DFT results

r2SCAN+rVV10 predicts that the band of the Si-N stretch of N bonded to two C and Si (mixed with the motion of the slab's own bonds; one mode per cell) at the reacting site after the step Hf(NEtMe)4 → Hf(NEtMe)3* + NEtMe* on pristine Si(100) in the p(2×2) asymmetric-dimer structure (simulation cell of 1.2 nm²) (remark: not checked against measurements; this method's intensities are noisy on Si and Ge, and weak ones by twofold or more; the product may have lower forms) has an infrared intensity (per cell, field normal to the surface) of 3.0 km/mol.
DFT-PBEsol predicts that the band of the Si-O stretch of OH bonded to Si (mixed with the bend of OH bonded to Si; motion of the slab's own bonds; the lower in wavenumber of 2 such; one mode per cell) at the reacting site after the step Hf-O-H* + ZrCl4 → Hf-O-ZrCl3* + HCl (earlier: HfCl4 binds at O-H and loses Cl as HCl, then H2O replaces the grafted group's Cl with OH, releasing HCl (three times)) on α-cristobalite SiO2(101) with 4.9 single silanols per nm² (1.6 nm² cell) (remark: not checked against measurements; the product may have lower forms; rough, from few k-points) has an infrared intensity (per cell, summed over both in-plane directions) of 210 km/mol.